Calculated properties

Calculations on Ca4GeP4 [P4_2/nmc, no. 137] with r2SCAN + spin-orbit coupling (remark: The undoped crystal's own electrons and holes change the coefficient by 10 μV/K or more up to 10¹⁹ per cm³ at 600 K and up to 10²⁰ at 900 K, and the second set's often at heavier doping and lower temperature too. Those values, of which some even have their sign reversed, hang on the gap, and on giving electrons and holes the same relaxation time. r2SCAN usually makes a gap too narrow. HSE06 gives these bands a gap of 0.79 eV) yield a 300 K thermoelectric power (TEP) without doping of -223 μV K⁻¹, a 600 K thermoelectric power (TEP) without doping of -121 μV K⁻¹ and a 900 K thermoelectric power (TEP) without doping of -102 μV K⁻¹.
Calculations on TaGa2Al [I-4m2, no. 119] with DFT (r2SCAN) yield a phonon energy ħω below which 50% of the resistivity ρ(77 K) arises of 15 meV.
With DFT (r2SCAN), we obtain for Mn5GaSe8 [F-43m, no. 216] (at 300 K) a force from third-order IFCs as % of that from second-order IFCs at classical thermal displacements of 23, a 4ph percentage of the scattering rate of heat-carrying modes of 7 and a wave-like tunneling share of κL in percent of 6.
With DFT (r2SCAN), we obtain for BiPtTe [P2_13, no. 198] a resistivity ρ at 300 K of 35.0 μΩ·cm.
Calculations on Ni7PtSi8 [P-1, no. 2] (at 300 K) with DFT (r2SCAN) yield a median MFP of heat-carrying phonons of 59 nm, a median group velocity vg of the heat carriers of 3.6 km/s and a median lifetime of heat-carrying phonons of 15 ps.
Calculations on MgZn2S3 [Cmc21] with DFT (r2SCAN) yield a maximum phonon frequency of 393 1/cm, an ωLO,max at Γ of 393 1/cm, a DOS-weighted average phonon frequency ωav of 224 1/cm, a Debye characteristic temperature from the first moment of the phonon spectrum of 430 K, a width of the widest forbidden frequency range between phonon bands of 36 1/cm and a ZPVE of 41.7 meV atom⁻¹.
Calculations on SrLaPt2As2 [P-3m1] with PBEsol + spin-orbit coupling yield a temperature coefficient of resistance (TCR) at 300 K of 0.35 % per K, a volume resistivity at 77 K of 6.4 μΩ·cm, an electrical resistivity ρ at 300 K of a 8 nm wire oriented along the most favourable of the three axes of 35 μΩ·cm, a current-weighted average electron MFP ⟨ℓ⟩ at 300 K of 8.1 nm, a Drude scattering time τ at 300 K of 13 fs and an electronic thermal conductivity from the Wiedemann–Franz law at 300 K of 23 W/(m K).
With DFT (r2SCAN), we obtain for Ti2InN MAX phase an a-axis thermal pressure coefficient at 300 K of 4.1 MPa/K, a ∂Pb/∂T at constant strain at 300 K of 4.1 MPa/K and a ∂Pc/∂T at constant strain at 300 K of 3.4 MPa/K.